Calculations on a C atom (in C8H26N4Zr; bonded to 3 H and N; one of 8 alike) of reacted Zr(NMe2)4 (turned into C8H26N4Zr (with H2 from the slab, on O)) on 4H-SiC(0001) surface whose top silicon atoms each carry one chemisorbed OH (adsorption density 1.02 nm⁻²) with r2SCAN+rVV10 (remark: an idealized termination; other products may be lower) yield a bond length d(C-H) of 1.09 angstrom, a bond length d(C-N) of 1.47 angstrom and a height z (z = 0 at the top heavy atom of the adsorbate-free surface) of 2.5 angstrom.